Calculated properties

MoZnAl<sub>2</sub> (I-4m2); PBEsol; near-Fermi-level density of states (DOS, window half-width ≈ 0.2 eV): 0.139 states/eV per atom; modulus of rigidity (Hill average): 107.2 GPa; modulus of elasticity (Hill average): 259.9 GPa; elastic tensor component C<sub>11</sub>: 262.4 GPa; elastic tensor component C<sub>12</sub>: 133.8 GPa; elastic tensor component C<sub>13</sub>: 66.23 GPa
HfRh2Al (Fm-3m); LAK; near-Fermi-level density of states (DOS, window half-width ≈ 0.2 eV): 0.759 states/eV per atom; average v<sub>F</sub>: 3.511 10⁵ m/s
Mo1 S1 Se3 V1 (No. 156); PBEsol; near-Fermi-level density of states (DOS, window half-width ≈ 0.2 eV): 0.219 states/eV per atom; spin polarization ratio near the Fermi energy: -20.07 %; maximum atom-resolved spin moment: 1.102 μ_B
ZrTiZn<sub>2</sub>Si<sub>4</sub> (P4mm), at the lattice parameters of ZrTiCu<sub>2</sub>Si<sub>4</sub>; r2SCAN; near-Fermi-level density of states (DOS, window half-width ≈ 0.2 eV): 0.311 states/eV per atom